r2SCAN predicts that an H atom (neighbours Zn at 1.65 Å (which has 3 O), Zn at 1.82 Å (3 O); nearest O at 2.68 and 2.74 Å) at an O vacancy holding one H (charge 0; as H on metal; the missing O was bonded to 1 In and 3 Zn; nearest metals Zn at 1.7 Å, Zn at 1.9 Å, Zn at 2.6 Å, In at 2.7 Å and Ga at 3.2 Å) in amorphous InGaZnO4 (remark: not checked against measurements; a learned potential made the glass; this form is never the stable one in HSE06) has an isotropic ¹H hyperfine coupling of 5 MHz, a principal ¹H hyperfine value (smallest in size) of 3.9 MHz, a principal ¹H hyperfine value (middle in size) of 4.3 MHz and a principal ¹H hyperfine value (largest in size) of 6.9 MHz.
r2SCAN gives an H atom (neighbours Ga at 1.58 Å (which has 3 O); nearest O at 2.79 and 2.94 Å) at an O vacancy holding one H (charge 0; as H on metal; the missing O was bonded to 3 Ga; nearest metals Ga at 1.9 Å, Ga at 2.0 Å, Ga at 2.4 Å, Ga at 3.4 Å and Ga at 3.6 Å) in Ga2O3 in the amorphous phase (remark: not checked against measurements; a learned potential made the glass; it may ionize in a larger cell; this form is never the stable one in HSE06) an isotropic ¹H hyperfine coupling of -35.3 MHz, a principal ¹H hyperfine value (smallest in size) of -9.6 MHz, a principal ¹H hyperfine value (middle in size) of -47.8 MHz and a principal ¹H hyperfine value (largest in size) of -48.4 MHz.
HSE06 on r²SCAN geometries predicts that an H atom (neighbours In at 1.83 Å (which has 4 O), In at 2.12 Å (5 O); nearest O at 2.71 and 2.72 Å) at an O vacancy holding two H (charge +1; as two H on metals; the missing O was bonded to 2 In and 1 Zn; nearest metals Zn at 1.8 Å, In at 2.1 Å, In at 2.2 Å, In at 3.2 Å and In at 3.4 Å) in amorphous In-Zn oxide (In:Zn = 1:1) (remark: a learned potential made the glass; the structure isn't a minimum in HSE06; this form is never the stable one in HSE06) has an isotropic ¹H hyperfine coupling of 118 MHz, a principal ¹H hyperfine value (smallest in size) of 116 MHz, a principal ¹H hyperfine value (middle in size) of 117 MHz and a principal ¹H hyperfine value (largest in size) of 121 MHz.
r2SCAN predicts that an H atom (neighbours Ga at 1.71 Å (which has 4 O), Ga at 1.84 Å (3 O); nearest O at 2.47 and 2.60 Å) at an O vacancy holding one H (charge 0; as H on metal; the missing O was bonded to 3 Ga; nearest metals Ga at 1.7 Å, Ga at 1.9 Å, Ga at 2.1 Å, Ga at 3.4 Å and Ga at 3.5 Å) in amorphous Ga-Zn-O with Ga:Zn = 5:1 (remark: not checked against measurements; a learned potential made the glass; it may ionize in a larger cell; this form is never the stable one in HSE06) has an isotropic ¹H hyperfine coupling of 157 MHz, a principal ¹H hyperfine value (smallest in size) of 145 MHz, a principal ¹H hyperfine value (middle in size) of 147 MHz and a principal ¹H hyperfine value (largest in size) of 179 MHz.